r2SCAN meta-GGA predicts that Co3 Ni1 Pt1 [No. 160] (-1.5% axial strain in the [010] direction) has a calculated energy gap of 0.00 eV.

HSE06 hybrid DFT predicts that As1 Cd1 Co2 P1 [No. 107] has a calculated energy gap of 0.00 eV.

AM05 gives Mg2 Mo1 N3 [No. 15] a calculated energy gap of 0.00 eV.

MS-PBEl gives brownmillerite-type Sr2In2O5 (+1.6% equibiaxial strain in (100), other strain components zero) a calculated energy gap of 1.21 eV.

DFT-LDA gives Cd1 Pd3 [No. 194] a calculated energy gap of 0.00 eV.

r2SCAN meta-GGA predicts that Be8HfZr3 [Fmmm] has a calculated energy gap of 0.00 eV.

GW (G₀W₀@HSE06) gives thortveitite-type scandium pyrosilicate (at p = 10 GPa) a calculated energy gap of 8.16 eV.

PBEsol+DMFT predicts that Ir1 Ni4 W1 [No. 216] has a calculated energy gap of 0.00 eV.

HSE06+D3 predicts that Bi2 Cd1 S4 [No. 166] has a calculated energy gap of 1.67 eV.

MS-PBEl gives Bi1 In2 Sb1 [No. 11] (-0.75% equibiaxial strain in (100)) a calculated energy gap of 0.00 eV.

DFT (PBEsol) gives Hf2 W1 [No. 12] a calculated energy gap of 0.00 eV.

HSE06+D3(BJ) gives Sb4 Se3 [No. 166] (+1.5% equibiaxial strain in (0001)) (remark: doubtful: the gap is so narrow that the bands may be crossed or inverted) a calculated energy gap of 0.10 eV.